DFT results

We ran r2SCAN meta-GGA on hexagonal V4Ni3 intermetallic (P6/mmm, No. 191) and found that its cell parameter a is 4.635 Å, its lattice parameter c is 4.480 Å, its mass per unit volume is 7.566 g/cm^3, its mean nearest-neighbour (NN) spacing is 2.341 Å and its average distance d_avg from Ni to the 12 nearest atoms is 2.510 Å.

We ran r2SCAN meta-GGA on a neutral Ge-on-Sn antisite in tetragonal SnGeSi4 (I-4m2, No. 119) (simulation box of 30 atoms) and found that its mean outward displacement of first-shell atoms from the defect site is -0.137 Å and its maximum host-atom displacement Δr_max is 0.137 Å.